| compound | symmetry | functional | remark | result | experiment |
|---|---|---|---|---|---|
| C₁₀H₁₆N₂O₃S₄ | C2/c, monoclinic | HSE06 | - | calculated smallest direct gap 3.79 eV; calculated band gap including spin-orbit coupling 3.79 eV | - |
| BaSrMgSe₃ | Pnma, orthorhombic | HSE06 | - | calculated smallest direct gap 2.90 eV; calculated band gap including spin-orbit coupling 2.81 eV | - |
| CsAc₂F₇ | Cmmm, orthorhombic | HSE06 | - | calculated smallest direct gap 7.64 eV; calculated band gap including spin-orbit coupling 7.41 eV; calculated Eg^dir (with SOC) 7.41 eV | - |
| C₃₆H₂₀N₁₀O₁₀Pb₂ | P1̄, triclinic | HSE06 | - | calculated smallest direct gap 3.65 eV; calculated band gap including spin-orbit coupling 3.60 eV; calculated Eg^dir (with SOC) 3.62 eV | - |
| CoSn(SO₄)₂ | P1̄, triclinic | HSE06 | - | calculated smallest direct gap 4.74 eV; calculated band gap including spin-orbit coupling 4.72 eV | - |
| Rb₂LiNp₃O₁₂ | R3̄m, rhombohedral | r2SCAN | - | calculated smallest direct gap 1.19 eV; calculated band gap including spin-orbit coupling 0.79 eV | - |
| KPd₂Se₃ | R3̄m, rhombohedral | HSE06 | - | calculated smallest direct gap 1.20 eV; calculated band gap including spin-orbit coupling 1.07 eV; calculated Eg^dir (with SOC) 1.07 eV | - |
| CeCd₃As₃ | Cmcm, orthorhombic | HSE06 | - | calculated smallest direct gap 1.14 eV | - |
| barium pentafluoroaluminate (BaAlF₅) | C2/c, monoclinic | HSE06 | - | calculated smallest direct gap 9.13 eV; calculated band gap including spin-orbit coupling 9.13 eV | - |
| MgNb₂V₂O₈ | C2, monoclinic | HSE06 | - | calculated smallest direct gap 2.21 eV | - |
| Mg₃UN₄ | I4/mmm, tetragonal | r2SCAN | - | calculated smallest direct gap 1.31 eV; calculated band gap including spin-orbit coupling 0.94 eV | - |
| C₁₄H₁₂ClN₅ | P1̄, triclinic | HSE06 | - | calculated smallest direct gap 4.24 eV; calculated band gap including spin-orbit coupling 4.19 eV | - |
| K3PaPu2Se6 | C2/m | HSE06 | - | calculated smallest direct gap 0.46 eV | - |
| RbK₂AmV₂O₈ | P3̄m1, trigonal | HSE06 | - | calculated smallest direct gap 3.17 eV | - |
| CaYAuSe₃ | Cmcm, orthorhombic | HSE06 | - | calculated smallest direct gap 1.92 eV; calculated band gap including spin-orbit coupling 1.84 eV; calculated Eg^dir (with SOC) 1.84 eV | - |
| C₁₈H₁₅ClN₂O₂S | P1̄, triclinic | HSE06 | - | calculated smallest direct gap 3.87 eV; calculated band gap including spin-orbit coupling 3.81 eV | - |
| Er2YbSe4 | Pnma | HSE06 | 4f levels left out | calculated smallest direct gap 1.02 eV | - |
| ordered Hf₀.₅Ti₀.₅O₂ | I4₁/a, tetragonal | r2SCAN | - | calculated smallest direct gap 3.84 eV; calculated band gap including spin-orbit coupling 3.70 eV | Hf0.5Ti0.5O2 (orthorhombic, Pbcn): optical gap = 3.42 eV (film, annealed, indirect allowed transition, XPS Hf:Ti 0.38:0.62, optical absorption) |
| WO(PO₄) | P2₁2₁2₁, orthorhombic | r²SCAN+U | - | calculated smallest direct gap 1.06 eV; calculated band gap including spin-orbit coupling 1.02 eV | - |
| Cs2PuAs2O6 | C2/m | HSE06 | - | calculated smallest direct gap 2.63 eV | - |
| Ba₂W₃O₁₀ | C2/m, monoclinic | HSE06 | - | calculated smallest direct gap 0.95 eV | - |
| Fr2CrF5 | P4/mmm | r²SCAN+U | - | calculated smallest direct gap 3.17 eV; calculated band gap including spin-orbit coupling 3.11 eV | - |
| RbTlHgCl4 | P21/m | HSE06 | - | calculated smallest direct gap 4.23 eV; calculated band gap including spin-orbit coupling 3.96 eV; calculated Eg^dir (with SOC) 4.21 eV | - |
| Fr3(SO4)2 | C2/m | HSE06 | - | calculated smallest direct gap 0.57 eV; calculated band gap including spin-orbit coupling 0.57 eV | - |